Simulation summary

HISS predicts that CrB-type scandium monosilicide (-2% uniaxial strain along [010]) has a mean density of states in a window of roughly ±0.2 eV centred on EF of 0.385 states/eV per atom, a mean carrier speed at the Fermi energy of 5.913 10⁵ m/s, an E(ε) − E(0) of 5.944 meV/atom and a σ_uniaxial (tensile > 0) of -5.491 GPa.
PBEsol predicts that TiIr4Al3 in I4/mmm, No. 139 has a mean density of states in a window of roughly ±0.2 eV centred on EF of 0.303 states/eV per atom, a Hill shear modulus of 115.9 GPa, an isotropic Young's modulus in the Voigt–Reuss–Hill (VRH) scheme of 300.8 GPa, an elastic modulus C11 of 386.6 GPa, an elastic modulus C12 of 172.1 GPa and an elastic modulus C13 of 197.3 GPa.
TM predicts that Ta2Pb in I4/mmm, No. 139 (-2.4% biaxial strain in the (110) plane) has a mean density of states in a window of roughly ±0.2 eV centred on EF of 0.397 states/eV per atom, a mean carrier speed at the Fermi energy of 5.172 10⁵ m/s, an E(ε) − E(0) of 25.91 meV/atom and an average in-plane normal stress (+ tensile, − compressive) of -9.344 GPa.
PBEsol gives CoB (cobalt monoboride) in Pnma, No. 62 (+1.6% biaxial strain in the (001) plane) a mean density of states in a window of roughly ±0.2 eV centred on EF of 0.223 states/eV per atom, an E(ε) − E(0) of 6.291 meV/atom and an average in-plane normal stress (+ tensile, − compressive) of 8.032 GPa.
PBEsol predicts that LaRu2SiAs in I4mm (-0.5% biaxial strain in the (001) plane) has a mean density of states in a window of roughly ±0.2 eV centred on EF of 0.461 states/eV per atom, an E(ε) − E(0) of 0.928 meV/atom and an average in-plane normal stress (+ tensile, − compressive) of -1.571 GPa.
rVV10 gives Zr2SSe2Te in Pm, No. 6 (+2.4% uniaxial strain along [001]) a mean density of states in a window of roughly ±0.2 eV centred on EF of 0.128 states/eV per atom, an E(ε) − E(0) of 4.235 meV/atom and a σ_uniaxial (tensile > 0) of 2.061 GPa.
r²SCAN-L predicts that Ba2TaSnO6 in P4/mmm, No. 123 (at 16 GPa) has a mean density of states in a window of roughly ±0.2 eV centred on EF of 0.308 states/eV per atom.
vdW-DF2 gives NbTiGe in I4/mmm, No. 139 (on the lattice of HfTiGe) a mean density of states in a window of roughly ±0.2 eV centred on EF of 0.750 states/eV per atom.
HISS+SOC gives Au3Cu5 in Cmmm, No. 65 (+2.4% biaxial strain in the (001) plane, other dimensions held) a mean density of states in a window of roughly ±0.2 eV centred on EF of 0.217 states/eV per atom, an E(ε) − E(0) of 13.88 meV/atom and an average in-plane normal stress (+ tensile, − compressive) of 6.136 GPa.
AM05 gives Ru3Ni2 in Cmmm, No. 65 a mean density of states in a window of roughly ±0.2 eV centred on EF of 1.307 states/eV per atom.
PBEsol predicts that IrB in Pnma has a mean density of states in a window of roughly ±0.2 eV centred on EF of 0.118 states/eV per atom and a ΔE relative to P4/nmm of -5.12 meV/atom.
optB88-vdW gives GaGe2Sb in I-42d a mean density of states in a window of roughly ±0.2 eV centred on EF of 0.038 states/eV per atom.
PBEsol predicts that CaMg2Ni2 in I4/mmm, No. 139 has a mean density of states in a window of roughly ±0.2 eV centred on EF of 0.471 states/eV per atom, a Hill shear modulus of 25.49 GPa, an isotropic Young's modulus in the Voigt–Reuss–Hill (VRH) scheme of 67.27 GPa, an elastic modulus C11 of 84.38 GPa, an elastic modulus C12 of 44.37 GPa and an elastic modulus C13 of 50.95 GPa.
r2SCAN gives BaCuP in P63/mmc, No. 194 a mean density of states in a window of roughly ±0.2 eV centred on EF of 0.116 states/eV per atom.
rMS-RPBEl gives Ti2Ni in I4/mmm, No. 139 (+2.4% biaxial strain in the (001) plane) a mean density of states in a window of roughly ±0.2 eV centred on EF of 0.732 states/eV per atom, a mean carrier speed at the Fermi energy of 3.628 10⁵ m/s, an E(ε) − E(0) of 7.928 meV/atom and an average in-plane normal stress (+ tensile, − compressive) of 4.439 GPa.
LDA (VWN) predicts that cubic Laves phase TiCo2 has a mean density of states in a window of roughly ±0.2 eV centred on EF of 1.399 states/eV per atom.